{"compound": "hexagonal TlSc4S3(20-23) surface", "space_group": "P63/mmc", "method": "DFT-r2SCAN", "γ_surf [J/m²]": 1.1}
{"compound": "orthorhombic PrAsTe(102) surface", "space_group": "Pnma", "method": "DFT-r2SCAN", "remark": "may be polar", "γ_surf [J/m²]": 0.7}
{"compound": "foordite (SnNb2O6)", "system": "(110) face", "method": "DFT-r2SCAN", "γ_surf [J/m²]": 0.7}
{"compound": "rhombohedral Sr3Co2O6(11-23) surface", "space_group": "R-3c", "method": "DFT-r2SCAN", "γ_surf [J/m²]": 0.9}